DFT results

At the rev-vdW-DF2//r²SCAN+rVV10 level, the reaction Mg* + 2 F* + 2 H2O(g) → Mg vacancy + Mg(OH)2(g) + 2 HF(g) at a top Mg atom (originally bonded to 5 F) on MgF2(110) (1.58 nm² cell) (remark: r2SCAN+rVV10 missed its lab check on which materials etch) shows an overall reaction energy per atom removed of 6.78 eV.